compound, case, functional, remark, decadic logarithm of the kinetic prefactor in s⁻¹ with the zero-point vibrational term at 25 °C, "log10(k/s⁻¹) at 400 °C, with the molecule already next to the bond", "log10 of the reaction rate per bond in s⁻¹ at 400 °C, in equilibrium with the gas at 1 bar", decadic logarithm of the kinetic prefactor in s⁻¹ with the zero-point vibrational term at 400 °C, "log10(k/s⁻¹) at 900 °C, with the molecule already next to the bond", "log10 of the reaction rate per bond in s⁻¹ at 900 °C, in equilibrium with the gas at 1 bar"
OSG (SiCOH) with two methyl groups per three Si atoms (modeled as Si₂₇C₁₈O₄₅H₅₄), "reaction Si-O + H2S → Si-SH + H-O of one molecule with one Si-O bond, attack on the Si of an SiO4 unit at one 1.63 Å bond chosen for a low saddle point, leaving O shared by 2 Si with a bridging angle of 126°", transition-state theory on r²SCAN+rVV10, not checked against measurements; the glass is a bond-switching model; no tunnelling or back reaction, 12.8, -1.1, -5.6, 12.1, 4.3, -0.9
amorphous SiCN:H with a hydrogen content of 39 at.% (simulation cell Si₃₆N₂₂C₂₈H₅₄), "reaction Si-H + NH3 → Si-NH2 + H2 of one molecule with one Si-H bond, for one reaction site picked to give a low-energy transition state, where H bonded to 1 Si is displaced from Si bonded to 2 H, 1 N and 1 C, breaking a 1.5 Å bond", transition-state theory on r²SCAN+rVV10, not checked against measurements; the glass is a bond-switching model; the highest of 2 saddles; no tunnelling or back reaction, 10.8, 1.1, -1.8, 10.4, 4.9, 1.1